Ba3Sr3AgZn2 (P31m), In substituting for Zn, 1 in 6
functional: hybrid DFT (HSE06)
substitution energy: -0.8 eV

Rb5Hg19 (I4/m), Al atom occupying a Hg lattice site (Al(Hg)) (4-fold site), on 1 of 19 sublattice sites
functional: DFT (PBEsol)
substitution energy: 0.7 eV

Hf4NbC5 (R-3m), P atom occupying a C lattice site (P(C)) (site 3 of 3), on 1 of 20 sublattice sites
functional: SevenNet-0 (machine-learned potential)
substitution energy: 0.2 eV

TiMo3Ga2C2 (P3m1), W substituting for Mo (site 2 of 3), 1 in 12
functional: hybrid DFT (HSE06)
substitution energy: 0.4 eV

InSbSe3, Pb substituting for In in a sheet, 1 in 4
functional: DFT (LDA)
remark: doubtful: it includes the strain energy of another functional's geometry
substitution energy: 0.7 eV

Lu2Ir2O7 (Fd-3m), S substituting for O (next to 4 Lu), 1 in 28
functional: r²SCAN+D3(BJ)
substitution energy: 5.5 eV

CaTi2O4 (Cmcm), Sn atom occupying a Ti lattice site (Sn(Ti)), on 1 of 12 sublattice sites
functional: r²SCAN+SOC
remark: doubtful: it includes the strain energy of another functional's geometry
substitution energy: 5.7 eV

PtSSe, Cl atom occupying a Se lattice site (Cl(Se)) in a sheet, on 1 of 12 sublattice sites
functional: r²SCAN+SOC
remark: doubtful: it includes the strain energy of another functional's geometry
substitution energy: 0.8 eV

SeO2 (selenium dioxide) (Pmc21), Al atom occupying a Se lattice site (Al(Se)) (site 2 of 2), on 1 of 8 sublattice sites
functional: PET-OMat-S (machine-learned potential)
remark: doubtful: it includes the strain energy of another functional's geometry
substitution energy: -3.6 eV

Ga7P4As3 (Imm2), Al atom occupying a Ga lattice site (Al(Ga)) (next to 3 As and 1 P), on 1 of 14 sublattice sites
functional: DFT (PBEsol)
substitution energy: -0.2 eV

GaAlN2 (R3m), S substituting for N (next to 1 Al and 3 Ga), 1 in 16
functional: DFT (LDA)
substitution energy: 3.2 eV

Mn2Co3Ge (P-3m1), Al atom occupying a Ge lattice site (Al(Ge)), on 1 of 6 sublattice sites
functional: DFT (r2SCAN)
substitution energy: -0.4 eV

Ge2TeS2 (Cc), In substituting for Ge (4-fold site), 1 in 12
functional: DFT (r2SCAN)
substitution energy: 0.0 eV

Hf4BiAsP2 (P-6m2), Ta atom occupying a Hf lattice site (Ta(Hf)) (3-fold site), on 1 of 16 sublattice sites
functional: hybrid DFT (HSE06)
substitution energy: 1.3 eV

Hf3Si2 (P4/mbm), In atom occupying a Si lattice site (In(Si)), on 1 of 12 sublattice sites
functional: DFT (PBEsol)
substitution energy: 2.3 eV

CoNi6Cu (P4/mmm), Zn atom occupying a Ni lattice site (Zn(Ni)) (next to 4 Co and 8 Ni), on 1 of 24 sublattice sites
functional: DFT (r2SCAN)
substitution energy: -0.1 eV

Zr4CoNi3 (Pmm2), Hf atom occupying a Zr lattice site (Hf(Zr)) (next to 4 Co and 3 Ni), on 1 of 16 sublattice sites
functional: MACE-MPA-0 (machine-learned potential)
substitution energy: -0.2 eV

orthorhombic calcium zirconate, K atom occupying a Zr lattice site (K(Zr)), on 1 of 8 sublattice sites
functional: MACE-MPA-0 (machine-learned potential)
substitution energy: 10.7 eV

RuAl2 (I4/mmm), Pd substituting for Al, 1 in 18
functional: SevenNet-0 (machine-learned potential)
substitution energy: 0.4 eV

Sc3GeN2 (P63/mmc), C substituting for N, 1 in 12
functional: SCAN+rVV10
remark: doubtful: it includes the strain energy of another functional's geometry
substitution energy: 2.9 eV

RuCu3Al8 (Pm-3m), Zn atom occupying a Cu lattice site (Zn(Cu)), on 1 of 6 sublattice sites
functional: DFT (PBEsol)
substitution energy: 0.4 eV

AuSb4Te7 (P-3m1), Sn atom occupying a Sb lattice site (Sn(Sb)) (site 2 of 2), on 1 of 12 sublattice sites
functional: r²SCAN+D3(BJ)
substitution energy: -0.2 eV

Zr2TiC3 (I4/mmm), W atom occupying a Ti lattice site (W(Ti)), on 1 of 5 sublattice sites
functional: hybrid DFT (HSE06)
substitution energy: 1.3 eV

Ge4SSe3 (P21), P atom occupying a S lattice site (P(S)), on 1 of 4 sublattice sites
functional: DFT (r2SCAN)
remark: doubtful: it includes the strain energy of another functional's geometry
substitution energy: 1.5 eV